Calculated properties

Q: What does PBEsol give for antifluorite Li2Se (+2% uniaxial strain along [111], other dimensions held)?
A: The computed band gap is 2.79 eV.